When Nb<sub>Zr</sub> (site 3 of 6) in Zr<sub>6</sub>O<sub>11</sub> (space group Pmm2) (dopant: Nb, 16.7%) is calculated with r²SCAN, the net spin magnetization integrated over the cell is 1 Bohr magnetons and the max. atomic spin moment m<sub>s</sub> is 0.627 Bohr magnetons.
When ordered Sc<sub>2</sub>S<sub>2.5</sub>Se<sub>0.5</sub> (010) (space group C2/m) (3.7 Å thin film) is calculated with rev-vdW-DF2, the valence band maximum below the vacuum level is 6.2 eV.
When a neutral Sb vacancy (4-fold site) in Sr2Ir4GeSb3 (space group P-4m2) (30-atom cell, from the pure elements) is calculated with PET-MAD-S 1.6 (machine-learned potential), the defect formation energy is 1.8 eV.
When BaNb7O9 (space group P4/mmm) is calculated with AM05, the DOS near E<sub>F</sub> (about ±0.4 eV) is 0.280 states/eV per atom.
We ran r²SCAN on Sn substituting for Zr in Y3Zr2N4 (space group P-3m1) (1 in 8) and found that its DOS near E<sub>F</sub> (about ±0.4 eV) is 0.391 states/eV per atom.
When V<sub>Cu</sub>[0] in LaPtCu<sub>4</sub> (space group F-43m) (supercell size: 24 atoms) is calculated with HISS, the DOS near E<sub>F</sub> (about ±0.4 eV) is 0.364 states/eV per atom.
When a (100)-cut slab of Ta<sub>4</sub>N<sub>5</sub> (thickness of about 14 Å, with substitution of the outermost N by C) is calculated with HSEsol, the DOS near E<sub>F</sub> (about ±0.2 eV) is 0.210 states/eV per atom.
We ran r2SCAN+D3(BJ) on Sr<sub>8</sub>MgIn<sub>2</sub> (001) (space group Immm) (16.1 Å thin film) and found that its surface formation energy is 0.5 J m-2.